First-principles data

compound	space group	case	functional	remark	result
the gas-phase reaction Al(N(CH3)2)(C2H5)2 → AlH(N(CH3)2)(C2H5) + C2H4	-	-	CCSD(T)//PBE0-D3(BJ)	the same calculation in ωB97M-V missed its lab check	ΔrH(298 K) 112.0 kJ mol⁻¹
1T-HfS2	P-3m1	Sn on S's site	DD-RSH-CAM	-	minimum Sn–Hf interatomic distance in charge state -1 2.90 Å; Sn displacement from the ideal lattice site, charge state -1 0.60 Å; minimum Sn–Hf interatomic distance in charge state -2 2.83 Å; Sn displacement from the ideal lattice site, charge state -2 0.57 Å
the gas-phase silylation AlF3 + SiH2Cl2 → Al(SiHCl2)F2 + HF	-	-	CCSD(T)//ωB97X-D3(BJ)	not checked against measurements	ΔrH(298 K) 178.2 kJ mol⁻¹
C	Fd-3m, cubic	Os substitutional (Os_C), total spin moment of 0 μB in the 0 charge state and 1 μB in the -1 charge state	DD-r²SCAN	from an extrapolated curve; such barriers missed their lab check, and real ones can be far lower	Eb,n (classical, CC diagram, q = 0 before capture) 0.01 eV
Cu	Fm-3m, cubic	pair of substitutional zirconium (replacing copper) and interstitial carbon atoms, 108-atom host supercell	RPBE on rescaled r²SCAN geometries	not checked against measurements	Eb of the most stable configuration found (Eb > 0 for attraction) 0.589 eV
gas-phase ion-pair formation e⁻ + CF3COMe → CF3CO⁻ + CH3⁺ + e⁻	-	parent molecule: 1,1,1-trifluoroacetone	PBE0-D3(BJ)//ωB97X-D3(BJ)	not checked against measurements	thermodynamic threshold energy at 0 K 12.37 eV
gas-phase dissociative electron attachment e⁻ + BMe2(OSiMe3) → BMe2⁻ + OSiMe3	-	-	B2GP-PLYP-D3(BJ)//ωB97X-D3(BJ)	not checked against measurements	thermodynamic threshold energy at 0 K 6.49 eV
hydroxylated m-HfO2(-111), OH_t = 2.3 nm⁻² and OH_br = 2.3 nm⁻² (t = terminal, br = bridging)	-	reaction O-H* + Ti(OiPr)4 → O-Ti(OiPr)3* + iPrOH (first ligand exchange), 1.31 nm² slab cell	r²SCAN+rVV10	-	zero-point energy correction to the activation energy from the adsorbed state -0.10 eV; ZPE correction to the transition state energy, referenced to the separated reactants -0.09 eV; ZPE(adsorbed state before reaction) − ZPE(separated reactants) 0.01 eV; ZPE correction to the reaction energy, separated reactants → separated products 0.03 eV
clean (0001) facet of α-Al2O3	-	reaction AlCl3(NH3)* + 3 H* (on O) → Al vacancy holding 3 H + AlCl3(NH3)(g) at a top Al atom (originally bonded to 3 O), lateral cell area of 1.37 nm²	RPBE//r²SCAN+rVV10	not checked against measurements; a state may be metastable	energy required for desorption of the etch product 1.39 eV
the reactant complex of the gas-phase oxidative addition MoCl4 + Si2H6 → Mo(SiH3)2Cl4	-	triplet	ωB97M-V//ωB97X-D3(BJ)	not checked against measurements	relative enthalpy at 298 K (vs. separated reactants) -14.1 kJ mol⁻¹
wet-etch reaction in which HF in water breaks the Si-Si bond of silicon modeled as a Si(OH)3-SiH3 cluster	-	associative alternative to the lowest reaction path identified, at 1 M etchant with 6 more explicit waters	ωB97M-V/C-PCM//B3LYP-D4	this method missed its lab check	maximum Gibbs energy rise from the reactants or any minimum to a later transition state at 25 °C 82.3 kJ mol⁻¹
gas-phase reaction GaMe2(NHiPr) → GaHMe2 + HN=CMe2	-	-	ωB97M-V//PBE0-D3(BJ)	not checked against measurements	enthalpy of activation at 298 K (one step) 138.2 kJ mol⁻¹; one-step activation free energy at 298 K and 1 bar 142 kJ mol⁻¹; one-step activation free energy at 500 K and 1 bar 143 kJ mol⁻¹; one-step activation free energy at 700 K and 1 bar 143 kJ mol⁻¹
the aqueous cleavage of the Si-O bond of Si(OSiH3)2(OH)-OSiH3 (a cluster model of SiO2) by HF with HCl	-	3 further explicit waters, etchant at 1 mol/L, its parts already together, associative path	PBE0-D3(BJ)/SMD//B3LYP-D4	this method missed its lab check	Gibbs free energy of the reactant complex relative to the separated reactants at 25 °C 20.5 kJ mol⁻¹; ΔG_TS1 vs. isolated reactants (Si–F bond making plus 3 H transfers, T = 25 °C) 72.5 kJ mol⁻¹; Gibbs free energy at 25 °C of adduct intermediate Int1 referenced to the infinitely separated reactants 40.8 kJ mol⁻¹; Gibbs free energy change from the separated reactants to the second intermediate, an adduct, at 25 °C 50.4 kJ mol⁻¹; Gibbs free energy of the third intermediate (adduct) relative to the separated reactants at 25 °C 47.7 kJ mol⁻¹; ΔG(isolated reactants → Si–O cleavage TS4) at 25 °C 49.0 kJ mol⁻¹
Al3Ti	I4/mmm, tetragonal	N bound to the Ti vacancy	RPBE on rescaled r²SCAN geometries	not checked against measurements	log10 of the vacancy concentration per host atom required to trap 50% of the N at 100 °C -2.5; log10 of the vacancy concentration per host atom required to trap 50% of the N at 400 °C -1.8; log10 of the vacancy concentration per host atom required to trap 50% of the N at 800 °C -1.5
h-BN	P63/mmc	vacancy of N, at the measured lattice, charge 0, spin 1/2, about Cs symmetry, nucleus: N with 3 B at 1.44 to 1.48 Å, 2.81 Å from the atom with the most spin, mean of 2 alike	r²SCAN on HSE06 geometries	-	e²Qq/h (¹⁴N) 0.87 MHz; spin density integrated over the atom's Voronoi cell 0.002 electrons
NH2-covered SiO2(101) in the α-cristobalite phase with an areal density of 4.9 NH2/nm²	-	butanethiol adsorbed, A = 1.63 nm², P = 10 Pa	transition-state theory on HSE06-D3(BJ)//r²SCAN+rVV10	not checked against measurements; the slab has a lower form; the surface is metastable, as it has a lower form	common logarithm of the fraction of sites occupied by the intact molecule at equilibrium at 250 °C, disregarding reactions -6.8
gas-phase ligand-exchange reaction TiCl4 + SiH(CH3)3 → TiHCl3 + SiCl(CH3)3	-	-	ωB97M-V//ωB97X-D3(BJ)	not checked against measurements	ΔrH(298 K) 44.3 kJ mol⁻¹; ΔG_rxn (100 °C, 1 bar) 38.5 kJ mol⁻¹; ΔG_rxn (200 °C, 1 bar) 36.7 kJ mol⁻¹; ΔG_rxn (300 °C, 1 bar) 34.9 kJ mol⁻¹; ΔG_rxn (400 °C, 1 bar) 33.1 kJ mol⁻¹
amorphous Al2O3 between TiN(001) electrodes with 5.2 more O per nm²	-	Ti atom (bonded to 6 N at 2.11 to 2.17 Å; 4.3 Å into the electrode from the electrode's outer plane) in a stack	PBEsol ΔSCF on r²SCAN geometries	atoms' shifts narrowly missed their lab check; one small model of the interface; the stack has a lower, rebuilt form	Ti 2p3/2 core-level binding energy referenced to EF and calibrated against one experimental peak 455.49 eV; shift in Ti 2p binding energy from its average over the electrode's interior titanium atoms 0.01 eV; initial-state contribution to the Ti 2p core-level shift relative to the mean line inside the electrode 0.01 eV; Ti 2p ΔBE (screening contribution, vs. electrode-interior average) 0.00 eV
aqueous conversion of [Pb(NH2OH)2(H2O)3]²⁺ (roughly square pyramidal, singlet, ligand bound by 1 O on N and 1 amine N, protonated at O on N and amine N) to [Pb(NH2OH)2(H2O)]²⁺ (trigonal pyramidal, singlet, ligand bound by 2 O on N, protonated at amine N ×2)	-	balanced by liquid water; ligand, in any protonation state: hydroxylamine	r²SCAN-D4/SMD//B3LYP-D4 with no outer waters	not checked against measurements	standard Gibbs free energy change at 25 °C 4.9 kJ mol⁻¹
activated complex in the gas-phase protolytic reaction between MoOF4 and HI that yields MoOF3I and HF	-	S = 0 pathway	ωB97X-D3(BJ)	-	interatomic distance R(H-F) of the incipient bond 1.19 Å; Mayer bond index for the forming H-F bond 0.39
free-standing rutile (P42/mnm) TiO2(100) slab with 6 cation layers	-	2×2 surface supercell (54 Å²), each surface carrying 2 additional O as peroxo species	r²SCAN+rVV10	not checked against measurements	effective co-ordination number of cation layer 1, counting inwards from each face and averaging the two 5.6; effective co-ordination number of cation layer 2, counting inwards from each face and averaging the two 5.8; effective co-ordination number of cation layer 3, counting inwards from each face and averaging the two 5.9
CoCl2(10-14)	-	reaction Co* + PEt3(g) → Co(PEt3)* at a top Co atom (originally bonded to 5 Cl), 1.49 nm² cell	RPBE//r²SCAN+rVV10	not checked against measurements; another spin state is close in energy	ligand uptake energy (negative = exothermic) -0.48 eV
a 4-atom Sn cluster on Ta(110)	-	lowest heaped or upright form	r²SCAN+rVV10	-	minimum Sn–Sn distance within the cluster 2.92 Å; distance to the nearest surface Ta atom 2.77 Å; sum of the Bader charges of the cluster atoms -0.93 e; net spin magnetization of the cluster by Hirshfeld partitioning 0.0 μB; cluster–substrate binding energy excluding the relaxation of the detached cluster (positive = bound) 9.36 eV
electron-attachment-induced fragmentation of vapor-phase GaFI2 into GaFI⁻ and neutral I	-	-	PBE0-D3(BJ)//ωB97X-D3(BJ)	not checked against measurements	thermodynamic threshold energy at 0 K -0.16 eV
short-circuited Pt(001)/BaTiO3(001)/Pt(001) capacitor with a tetragonal P4mm film	-	17 cation layers, TiO2-terminated, -1% biaxial strain, fcc Pt strained to match the film, abrupt interfaces, single domain	RPBE on r²SCAN+rVV10 geometries	the same calculation in r2SCAN+rVV10 missed its lab check; sensitive to the k-mesh; carriers spilled into the film in r2SCAN+rVV10, so barriers and fields reflect a pinned band edge, not the interface; includes any change in the interface's bonding	electron barrier change ΔΦn upon polarization switching (away from the electrode minus toward it) 0.68 eV
gas-phase reaction TaEt5 → TaHEt4 + C2H4	-	-	PBE0-D3(BJ)	not checked against measurements	ΔH_rxn at 298 K 114.1 kJ mol⁻¹; ΔrS(298 K, 1 bar) 164 J/(mol K)
N in place of O at the 180° domain wall on (010) in polar orthorhombic (Pca21) Hf0.5Zr0.5O2	-	with the tetragonal pattern kept and the polar layers in register, cations ordered in planes that alternate along c, at -2% biaxial strain across the polar axis, charge -1, defect at (0.25, 0.75, 0.25) of the non-polar parent's cell, 3-fold O site, one defect per 53 Å² of wall	PBEsol on r²SCAN+rVV10 geometries	not checked against measurements; the periodic cell distorts the wall's potential step; a lower state, in which the wall leaves or distant rows reverse, isn't counted; uncorrected for its images' field, which can attract the wall	defect binding energy at the domain wall, where positive values favour binding 0.434 eV
Si3W5	I4/mcm, tetragonal	off-center N on the Si site, Si(8h)	RPBE	not checked against measurements	ΔEf relative to the most stable N site (W-rich limit set by E_f = 0 for a native defect) 0.33 eV; ΔEf relative to the most stable N site (Si-rich limit set by E_f = 0 for a native defect) 1.22 eV; defect formation energy relative to the lowest-energy N site, with chemical potentials halfway between their extremes 0.52 eV
Si(001)-(2×1) with all other surface sites capped by H	-	reaction AsH2* + H* → AsH* + H2(g) (elimination from an adsorbed fragment; the group's H leaves with the other site's H) at neighbouring atoms of two dimers in one row (Si-AsH2 and Si-H), 2.36 nm² slab cell	transition-state theory on rev-vdW-DF2//r²SCAN+rVV10	not checked against measurements; a spin crossing wasn't calculated; its electronic state is in doubt; the saddle may be that of another motion	base-10 logarithm of the barrier-crossing rate constant in s⁻¹ at 400 °C -0.5; base-10 logarithm of the barrier-crossing rate constant in s⁻¹ at 600 °C 3.0; base-10 logarithm of the barrier-crossing rate constant in s⁻¹ at 800 °C 5.1; base-10 logarithm of the barrier-crossing rate constant in s⁻¹ at 1000 °C 6.6
wurtzite GaN	P63mc	interstitial F, charge 0, spin 1/2, about Cs symmetry, nucleus: Ga with 1 F at 1.87 Å and 3 N at 1.90 to 1.92 Å, 3.03 Å from the atom with the most spin	HSE	this charge is never the stable one; the isotropic part lacks core polarization	smallest-magnitude principal value of the ⁶⁹Ga hyperfine tensor -4.95 MHz; intermediate-magnitude principal value of the ⁶⁹Ga hyperfine tensor -5.51 MHz; ⁶⁹Ga principal hyperfine coupling constant (largest in magnitude) -5.77 MHz
gaseous Se(SiH3)⁺	-	triplet, cation of: (silyl)selenium	ωB97X-D3(BJ)	-	zero-point vibrational energy (ZPVE) 0.676 eV; lowest harmonic vibrational frequency 313 cm^-1; harmonic wavenumber of the highest-frequency mode 2325 cm^-1
gas-phase reaction GaMe2(OiPr) + H2O → GaMe2(OH) + iPrOH	-	-	transition-state theory on r²SCAN-D4//PBE0-D3(BJ)	not checked against measurements; the saddle lies below the separated products; the reactants first form a complex; the barrier from the reactants' complex may be much higher	log10(k_obs/s⁻¹) under pseudo-first-order conditions, 100 Pa co-reactant, 300 °C 6.1; log10(k_obs/s⁻¹) under pseudo-first-order conditions, 100 Pa co-reactant, 400 °C 5.5